Calculated properties

* Zr3C2N [No. 164]: DFT-PBEsol heat of formation -1.31 eV atom⁻¹
* Fe2B2O5 [No. 2], neutral point defect v_O (site 2 of 5), pure-element reservoirs, 36-atom supercell: DFT (LDA) (remark: doubtful: it includes the strain energy of another functional's geometry) formation enthalpy 6.22 eV
* TlGe3SbTe5 [Cm], neutral Tl interstitial, 30-atom cell, from the pure elements: DFT-HSE06 (remark: doubtful: it includes the strain energy of another functional's geometry) formation enthalpy 1.08 eV
* TaAsO5, (100)-oriented film, ≈10-Å-thick layer with the outermost O substituted by S, indices in the ordered crystal's lattice basis: sX-LDA calculated band gap 1.87 eV
* chalcopyrite CuInS2, point defect Ca_In, sublattice concentration 1/8: DFT-r2SCAN lattice parameter a 5.521 Å, unit-cell edge length c 11.27 Å, average bond length at the dopant site (4 nearest neighbors) 2.657 Å, ΔV_atom/V_atom 1.205 %
* La2Pt2Au(101) [No. 127], 12.1 Å slab: vdW-DF-cx workfunction 2.39 eV
* Ti7Al [No. 225]: DFT-HSE06 average DOS within approximately ±0.4 eV of the Fermi level 0.987 states/eV per atom
* Mg6NiO8 [No. 225], neutral point defect v_Mg, pure-element reservoirs, 30-atom supercell: DFT-HSE06 (remark: doubtful: it includes the strain energy of another functional's geometry) formation enthalpy 9.80 eV
* InGa6P7 [No. 44], neutral point defect v_P (site 4 of 4), pure-element reservoirs, 28-atom supercell: r2SCAN+D3(BJ)-ATM formation enthalpy 3.05 eV
* Pb2Sn2S3Se [No. 166]: DFT-r2SCAN cell volume per atom 26.3 Å3/atom
* CuAu-ordered CuAlS2, point defect O_S, sublattice concentration 1/32: DFT-PBEsol energy of substitution -1.61 eV
* Y5PdTe4(100) [No. 87], 9.5 Å slab: DFT-PBEsol (remark: doubtful) average DOS within approximately ±0.2 eV of the Fermi level 0.757 states/eV per atom